Simulation summary

yttrium gadolinium oxide (YGdO3) (P3m1) (+2% strain along the [1-100] axis, no transverse cell relaxation) was studied in DFT-PBEsol, where its mean distance to the nearest neighbour equals 2.293 Å, its shortest distance from Gd to its first shell of neighbours equals 2.236 Å and its longest distance from Gd to its first shell of neighbours equals 2.604 Å.
CuCrS2 (R3m) (+2% biaxial strain in the (0001) plane, other dimensions held) was studied in DFT-PBEsol, where its mean distance to the nearest neighbour equals 2.285 Å, its shortest distance from S to its first shell of neighbours equals 2.201 Å and its longest distance from S to its first shell of neighbours equals 2.490 Å.
Within DFT-PBEsol, As1 In3 P1 Sb1 (Cm) (+2.4% (100) biaxial strain, out-of-plane dimension fixed) is found to have a mean distance to the nearest neighbour of 2.643 Å, a shortest distance from Sb to its first shell of neighbours of 2.818 Å and a longest distance from Sb to its first shell of neighbours of 2.840 Å.
A 2D sheet of tantalum titanium sulfide (Ta4TiS10) was studied in DFT-PBE, where its mean distance to the nearest neighbour equals 2.461 Å, its height between the outermost atoms equals 3.166 Å, its lattice constant a equals 3.342 Å, its lattice constant b equals 28.92 Å and its mean distance from the Ti site to its 6 nearest neighbours equals 2.457 Å.
Ba2ZrTiO6 (P4/mmm) (+3% biaxial strain in the (110) plane, other dimensions held) was studied in DFT-PBE, where its mean distance to the nearest neighbour equals 2.242 Å, its shortest distance from Ba to its first shell of neighbours equals 2.954 Å and its longest distance from Ba to its first shell of neighbours equals 3.011 Å.
Within DFT-PBE, Ga2S2Te (I4/mmm) (on the lattice of In2S2Te) is found to have a mean distance to the nearest neighbour of 2.844 Å and a mean distance from the Ga site to its 5 nearest neighbours of 2.726 Å.
Within DFT-PBEsol, Ge2 O6 Ti1 (C2) (remark: doubtful) is found to have a mean distance to the nearest neighbour of 1.754 Å and a mean distance from the Ge site to its 4 nearest neighbours of 1.753 Å.
tungsten molybdenum sulfide (WMoS4) (Pm) (+2.25% (001) biaxial strain, out-of-plane dimension fixed) was studied in PBE+D3(BJ), where its mean distance to the nearest neighbour equals 2.417 Å, its shortest distance from Mo to its first shell of neighbours equals 2.419 Å and its longest distance from Mo to its first shell of neighbours equals 2.426 Å.
barium zirconium sulfide (BaZrS3) (P6_3/mmc) (fixed BaZrSe3 cell) was studied in DFT-PBE, where its mean distance to the nearest neighbour equals 2.795 Å and its mean distance from the S site to its 2 nearest neighbours equals 2.592 Å.
barium manganese vanadium antimonide (Ba2MnVSb4) (I-4m2) (+3% (001) biaxial strain, out-of-plane dimension fixed) was studied in DFT-PBEsol (remark: not the ground state), where its mean distance to the nearest neighbour equals 3.014 Å, its shortest distance from Ba to its first shell of neighbours equals 3.537 Å and its longest distance from Ba to its first shell of neighbours equals 3.656 Å.
Within DFT-PBE, anti-rutile Ti2N (+3% strain along the [100] axis, no transverse cell relaxation) is found to have a mean distance to the nearest neighbour of 2.088 Å, a shortest distance from Ti to its first shell of neighbours of 2.088 Å and a longest distance from Ti to its first shell of neighbours of 2.122 Å.
Within DFT-PBEsol, lead zirconium titanium oxide (Pb2ZrTiO6) (P4mm) (+2.4% (110) biaxial strain, out-of-plane dimension fixed) is found to have a mean distance to the nearest neighbour of 2.071 Å, a shortest distance from Zr to its first shell of neighbours of 1.954 Å and a longest distance from Zr to its first shell of neighbours of 2.081 Å.
SnGe3 (P-3m1) (+4.5% biaxial strain in the (0001) plane, other dimensions held) was studied in DFT-PBEsol, where its mean distance to the nearest neighbour equals 2.549 Å, its shortest distance from Ge to its first shell of neighbours equals 2.487 Å and its longest distance from Ge to its first shell of neighbours equals 2.671 Å.
Within DFT-PBEsol, Ta2AsP (Imm2) (+1.6% biaxial strain in the (100) plane, other dimensions held) is found to have a mean distance to the nearest neighbour of 2.560 Å, a shortest distance from Ta to its first shell of neighbours of 2.530 Å and a longest distance from Ta to its first shell of neighbours of 2.631 Å.
A 2D sheet of tungsten molybdenum telluride (WMoTe4) (+4.8% equibiaxial in-plane strain) was studied in DFT-PBEsol, where its mean distance to the nearest neighbour equals 2.749 Å, its height between the outermost atoms equals 4.024 Å, its shortest distance from W to its first shell of neighbours equals 2.701 Å and its longest distance from W to its first shell of neighbours equals 2.963 Å.
barium titanium tin oxide (Ba2TiSnO6) (P4/mmm) (-2.4% (100) biaxial strain, out-of-plane dimension fixed) was studied in DFT-PBE, where its mean distance to the nearest neighbour equals 2.152 Å, its shortest distance from Ba to its first shell of neighbours equals 2.796 Å and its longest distance from Ba to its first shell of neighbours equals 2.911 Å.